Calculated properties

InSb3Te6, sheet
functional: PW91
remark: doubtful: it includes the strain energy of another functional's geometry
formation energy from the elements: -0.14 eV/atom

PbZn4S5 (I4/mmm, tetragonal)
functional: PET-OMat-S (machine-learned potential)
formation energy from the elements: -0.40 eV/atom

Sn2Ge2SeS2Te (P1)
functional: DFT-r2SCAN
remark: doubtful: it includes the strain energy of another functional's geometry
formation energy from the elements: -0.24 eV/atom

Y2InN3 (C2/c, monoclinic)
functional: DFT-PBE
remark: doubtful: it includes the strain energy of another functional's geometry
formation energy from the elements: -1.03 eV/atom